First-principles data

r2SCAN+rVV10//rev-vdW-DF2 run on conversion of adsorbed CH3NC(CH3)NCH2 and adsorbed oxygen into adsorbed CH3NC(CH3)NCH and adsorbed OH on Ru(10-11) (remark: the same calculation in rev-vdW-DF2 missed its lab check) finished: E_a relative to separately adsorbed reactants = 1.38 eV
rev-vdW-DF2 run on surface reaction acac(ads) + O(ads) → CH3C(O)CC(CH3)O(ads) + OH(ads) on Mo(110), acac: acetylacetonate (remark: this method missed its lab check) finished: E_a relative to separately adsorbed reactants = 1.54 eV
optB88-vdW//rev-vdW-DF2 run on the reaction Rh(CH2CHCH2)2* + O* → Rh(CH2CHCH2)(CH2CHCH)* + OH* on Rh(211) (remark: the same calculation in rev-vdW-DF2 missed its lab check) finished: E_a relative to separately adsorbed reactants = 1.44 eV
rev-vdW-DF2 run on Langmuir-Hinshelwood step hfac* + N2H4* → Hhfac* + NH2NH* on Ir(211), Hhfac: hexafluoroacetylacetone (enol), hfac: hexafluoroacetylacetonate (remark: this method missed its lab check) finished: E_a relative to separately adsorbed reactants = 0.56 eV